DFT results

[vdW-DF-cx] PbSiAs2 (space group I-42d) (remark: without LO-TO splitting): highest zone-center phonon = 402 cm⁻¹
[hybrid DFT (HSE06)] tetragonal Fe2NiSn (space group #123), fixed Ir2NiSn cell (remark: without LO-TO splitting): highest zone-center phonon = 263 cm⁻¹